DFT results

formula, case, theory, remark, result
SiO2 on Si(001) under 1.5% biaxial tension, "Si dangling bond (backed by three Si, a centre of the Pb family) near the interface, 0.9 Å into the Si from interface 1", HSE06, one site in one model; one charge is only metastable; this method failed its lab check, "unrelaxed charge transition level (+1 → 0, initial-state geometry) with respect to the valence band top of Si 0.18 eV; Franck-Condon shift in the final state of the +1 → 0 charge transition 0.29 eV; unrelaxed charge transition level (0 → +1, initial-state geometry) with respect to the valence band top of Si -0.24 eV; Franck-Condon shift in the final state of the 0 → +1 charge transition 0.14 eV; mass-weighted atomic displacement on charge capture or emission, ΔQ (+1/0) 2.4 amu^½ Å"
H interstitial near the interfaces of a ZrO2/SiO2/Si(001) gate stack, "6.5 Å into the Si from interface 1, the upper (001) face of Si against SiO2, bonded to 2 Si at charge +1, bonded to 1 Si at charge -1", HSE06, one site in one model; a metastable level; its depth differs with its charge; this method missed its lab check; includes rebonding, "unrelaxed charge transition level (+1 → 0, initial-state geometry) with respect to the valence band top of Si 1.13 eV; Franck-Condon shift in the final state of the +1 → 0 charge transition 0.22 eV; unrelaxed charge transition level (0 → +1, initial-state geometry) with respect to the valence band top of Si 0.81 eV; Franck-Condon shift in the final state of the 0 → +1 charge transition 0.10 eV; mass-weighted atomic displacement on charge capture or emission, ΔQ (+1/0) 5.4 amu^½ Å"
H interstitial near the interfaces of a HfO2/SiO2/Si(001) gate stack, "0.2 Å into the amorphous SiO2 from interface 1, the upper (001) face of Si against SiO2, bonded to 2 Si at charge +1, bonded to 1 Si at charge -1", HSE06, one site in one model; a metastable level; this method missed its lab check; includes rebonding, "unrelaxed charge transition level (0 → -1, initial-state geometry) with respect to the valence band top of Si 1.27 eV; Franck-Condon shift in the final state of the 0 → -1 charge transition 0.61 eV; unrelaxed charge transition level (-1 → 0, initial-state geometry) with respect to the valence band top of Si 0.44 eV; Franck-Condon shift in the final state of the -1 → 0 charge transition 0.23 eV; mass-weighted atomic displacement on charge capture or emission, ΔQ (0/-1) 8.2 amu^½ Å"
V_Si near the Si3N4/Si(001) interface, "2.5 Å into the Si from interface 2, at a site bonded to 4 Si", HSE06, one site in one model; one charge is only metastable; includes a wider rearrangement of the stack; not converged with the cell's size; this method missed its lab check, "unrelaxed charge transition level (0 → -1, initial-state geometry) with respect to the valence band top of Si 1.30 eV; Franck-Condon shift in the final state of the 0 → -1 charge transition 0.16 eV; unrelaxed charge transition level (-1 → 0, initial-state geometry) with respect to the valence band top of Si 0.87 eV; Franck-Condon shift in the final state of the -1 → 0 charge transition 0.27 eV; mass-weighted atomic displacement on charge capture or emission, ΔQ (0/-1) 1.3 amu^½ Å"